Simulation summary

| Formula | Symmetry | Functional | Result |
|---|---|---|---|
| BaRu2Ge2 | Fddd | r2SCAN+SOC | electronic DOS in a window of about ±0.2 eV centered on the Fermi energy 0.272 states/eV per atom |
| AlGaS2I2 | Pc | rVV10 | harmonic average of the effective mass of holes over crystal directions 0.782 m0; modulus of rigidity (Hill average) 12.66 GPa; modulus of elasticity (Hill average) 31.68 GPa; highest zone-center phonon frequency of the computed cell 406.0 cm⁻¹; GaSI–AlSI mixing energy (Pmn21 endmembers as reference) 1.000 meV per atom; isotropic Poisson ratio (VRH) 0.251 |